BEEF-vdW run on SrMoF6 (strontium molybdenum fluoride) [P312, No. 149] finished: energy of formation = -3.14 eV per atom
MS2 run on Nb2B3 (niobium boride) [Imm2, No. 44] finished: energy of formation = -0.52 eV per atom
TPSS run on KTl2TaO4 (potassium thallium tantalum oxide) [Cm, No. 8] (remark: doubtful: it includes the strain energy of another functional's geometry) finished: energy of formation = -1.81 eV per atom
AM05 run on Zr2AuZn [Pmmm] finished: energy of formation = -0.39 eV per atom
PET-OMat-S (machine-learned potential) run on CaTiNiAs2 (calcium titanium nickel arsenide) [I-4m2, No. 119] finished: energy of formation = -0.82 eV per atom
DFT-r2SCAN run on Sc-Ru-Ni compound Sc2Ru3Ni [R-3m, No. 166] finished: energy of formation = -0.44 eV per atom
DFT (LDA) run on HfPtSSe3 [P3m1, No. 156] finished: energy of formation = -0.96 eV per atom
DFT-HSE06 run on K2CdF6 (potassium cadmium fluoride) [Fm-3m, No. 225] finished: energy of formation = -1.77 eV per atom